melt-quenched amorphous InGaZnO4 (quench rate 3 K/ps), O atom (neighbours Ga at 1.85 Å (which has 4 O), Ga at 2.04 Å (5 O), Ga at 2.19 Å (5 O), In at 2.19 Å (7 O)), defect-free, quenched sample 7, 1 eV broadening, energy scale calibrated to ZnO's measured peak by r2SCAN with half a core hole (remark: not checked against measurements; a learned potential made the glass) -> O K-edge absorption cross section at the 1st of 3 peaks 1.00 Mb, cross section at the 2nd of 3 maxima in the O K-edge NEXAFS 1.11 Mb, O K-edge absorption cross section at the 3rd of 3 peaks 0.45 Mb
amorphous Ga-Zn oxide (Ga:Zn = 2:1), O atom (neighbours Ga at 1.80 Å (which has 4 O), Zn at 1.90 Å (4 O), Zn at 1.97 Å (5 O)), defect-free, quenched sample 7, 1 eV broadening, energy scale calibrated to ZnO's measured peak by LAK with a full core hole on r2SCAN geometries (remark: not checked against measurements; a learned potential made the glass) -> O K-edge absorption cross section at the 1st of 2 peaks 0.88 Mb, cross section at the 2nd of 2 maxima in the O K-edge NEXAFS 0.45 Mb